{"compound": "HfZr2TiN4", "space_group": "Pmm2", "system": "Pmm2 ordering, 46% unlike pairs", "method": "PW91", "remark": "doubtful: it includes the strain energy of another functional's geometry", "E_rel (reference: Pmm2 ordering, 62% unlike pairs) [meV per atom]": -9.788}